Calculated properties

| Crystal | System | Theory | Co impurity moment [Bohr magnetons] |
|---|---|---|---|
| Co impurity in the coherent twin boundary (Σ3 [1-10](111) symmetric tilt) of FCC Rh | substituting for Rh, 1.33 solute atoms per nm² | DFT-PBEsol | 1.75 |